First-principles data

## initially bare Ir(100), after adsorbing 13.6 I per nm², 1.18 nm² cell
r2SCAN+rVV10 results
remark: a rebuilt layer, which a real surface needn't reach; from a provisional projection
initial-state average ICOHP of the back bonds to Ir left unbroken, for surface Ir that gains 2 added I neighbors: -1.61 eV
bond-averaged ICOHP for intact back bonds from surface Ir with 2 added I to neighboring Ir, after modification: -1.53 eV